Formula, Symmetry, System, Theory, Remark, Result
monoclinic hafnium oxide, P2_1/c, "(Mg_Hf–Sc_Hf) defect complex, charge 0, spin 1/2, about C1 symmetry, nucleus: O with 1 O at 1.33 Å, 1 Sc at 2.28 Å, 1 Hf at 2.30 Å and 1 Mg at 2.44 Å, with the most spin", PBEsol on HSE06 geometries, -, isotropic hyperfine interaction with the oxygen-17 nucleus -22.4 MHz; ¹⁷O dipolar hyperfine coupling T (A∥ = a_iso + 2T) -63.2 MHz; spin density integrated over the atom's Voronoi cell 0.364 electrons
monoclinic zirconia, P2_1/c, "Se_O center, charge +3, spin 1/2, on the O site with 3 Zr at a mean 2.09 Å, about C1 symmetry, nucleus: O with 1 Se at 2.04 Å and 3 Zr at 2.15 to 2.35 Å, 2.04 Å from the atom with the most spin", HSE06, this charge is never the stable one, isotropic hyperfine interaction with the oxygen-17 nucleus -24.0 MHz; ¹⁷O dipolar hyperfine coupling T (A∥ = a_iso + 2T) -18.5 MHz; eQV_zz/h at the ¹⁷O nucleus -5.12 MHz; η 0.57; spin density integrated over the atom's Voronoi cell 0.109 electrons; s-projected spin magnetization within the atom's PAW sphere 0.003 electrons
α-alumina, R-3c, "(Cl_O–Mg_Al) defect complex, charge +1, spin 1/2, about C1 symmetry, nucleus: O with 3 Al at 1.86 to 2.02 Å, with the most spin", DD-PBE0 on HSE06 geometries, this charge is never the stable one, isotropic hyperfine interaction with the oxygen-17 nucleus -58.0 MHz; ¹⁷O dipolar hyperfine coupling T (A∥ = a_iso + 2T) -113 MHz; eQV_zz/h at the ¹⁷O nucleus -11.8 MHz; spin density integrated over the atom's Voronoi cell 0.716 electrons